In2WO5 (space group P21/c) was studied in DFT-r2SCAN, where its ΔEf equals -1.90 eV atom⁻¹.

hexagonal CsFeO2 (space group P6_322) was studied in r²SCAN+U, where its ΔEf equals -1.69 eV atom⁻¹.